DFT results

At the r²SCAN level, Pt2Pd2Mg in #71 (in the Pt2Pd2Zn lattice) shows a N(E) within ~0.2 eV of EF of 0.861 states/eV per atom.

At the r2SCANh level, Ag2CdSnSTe3 in #8 (uniaxial [010] strain of -2%) shows a computed minimum direct energy gap of 0.686 eV.

According to PET-OMat-S (machine-learned potential), HgNi in #221 (in the AuNi lattice) (remark: without LO-TO splitting) has a highest optical phonon frequency at Γ of 212 cm^-1.

According to r²SCAN, Ge4Si3C in #6 has a lattice parameter a of 6.497 Å, a unit-cell edge length b of 3.731 Å, a unit cell dimension c of 6.526 Å, a crystallographic density Dx of 4.303 g cm⁻³, an average nearest-neighbor distance ⟨dNN⟩ of 2.190 Å and an angle between the a and c axes of the conventional cell of 109.3 °.

At the r2SCAN+SOC level, SrZnPdGe2 in #119 (in the SrMgPdGe2 lattice) shows a computed band gap Eg of 0.0 eV.

At the PET-MAD-S 1.6 (machine-learned potential) level, TlAlCl2F4 in #12 shows an E_f of -2.4 eV atom⁻¹.

At the GGA-PBEsol level, Ta2V2CN in #156 shows a (ρλ)_ab of 12.39 10⁻¹⁶ Ω m², an out-of-plane (c-axis) ρλ product of 12.30 10⁻¹⁶ Ω m², a ν_VRH of 0.280, a vL (polycrystal) of 6.170 km/s, an isotropic aggregate VS of 3.409 km/s and a θD from the mean sound velocity of 493.8 K.

According to GGA-PBEsol, TiCuIn in #194 has a cell volume per atom of 16 A^3/atom.

According to r²SCAN, Mg2FeH6 in #225 (at 20 GPa) has an average electron effective mass of 0.94 mₑ.

According to GGA-PBEsol, RbLiSnCl6 in #149 has an E_f of -1.5 eV atom⁻¹.

According to GGA-PBEsol, GdY3Ir6Ga2 in #160 has an E_f of -0.8 eV atom⁻¹.

At the GGA-PBEsol level, SrMgAu2Sn in #119 shows an E_f of -0.6 eV atom⁻¹.

According to r²SCAN, PtCu2 in I4/mmm has a (ρλ)_ab of 7.416 10⁻¹⁶ Ω m² and an out-of-plane (c-axis) ρλ product of 10.32 10⁻¹⁶ Ω m².

According to r2SCAN+D3(BJ), NiSe2 in P-3m1 (remark: without LO-TO splitting) has a highest optical phonon frequency at Γ of 277 cm^-1.

At the mBEEF level, RhPdZnGa in #216 shows a cell volume per atom of 14 A^3/atom.

According to HSE, ordered In0.75Al0.25Sb in #156 has a computed band gap Eg of 0.7 eV.

According to GGA-PBEsol, Sr2MgN6C6O6 in #148 has an elastic modulus C13 of 27.46 GPa, an elastic modulus C33 of 81.68 GPa, an elastic modulus C44 of 15.25 GPa, a ν_VRH of 0.275, a vL (polycrystal) of 5.940 km/s and an isotropic aggregate VS of 3.309 km/s.

At the SevenNet-l3i5 (machine-learned potential) level, Zr2Ni2Sn in #65 (biaxially strained by -0.75% in the (010) plane) shows a min. optical phonon freq. at Γ (imag. as negative) of 69.88 cm^-1.

At the GGA-PBEsol level, Mg2Zn3STe4 in #160 shows a θD from the mean sound velocity of 208.8 K.

At the EAM (force field) level, ZrNiCuAl in F-43m (+1.5% biaxial strain in the (001) plane, other dimensions held) shows a min. optical phonon freq. at Γ (imag. as negative) of 151.4 cm^-1.

At the HSE level, CsKRb2Te2 in #164 shows a computed band gap Eg of 2.4 eV.

According to GGA-PBEsol, TaRhPt in #194 (remark: without LO-TO splitting) has a highest optical phonon frequency at Γ of 220 cm^-1.

At the SevenNet-0+D3(BJ) (machine-learned potential) level, HfPdGe in #216 shows a cell volume per atom of 19 A^3/atom.

At the r²SCAN level, Au5AgSi in P4/mmm shows an E_f of 0.0 eV atom⁻¹.